Ru thermal ALD on Ru(0001) with Ru(CO)₅ as the precursor and (CH₃)₃CNH₂ as the co-reactant, doses: 10 Pa for 2 s then 100 Pa for 10 s, with 5 s purges | a mean-field microkinetic model on optB88-vdW//rev-vdW-DF2 (worse than guessing on published processes) (remark: this model missed its lab check; the model has no sink for the precursor's carbon, so any that stays limits growth; unlimited, CVD-like growth from an endless supply of gas, with solid C favoured; not yet steady) | net Ru growth per cycle (100 °C): 3.8 atoms/nm²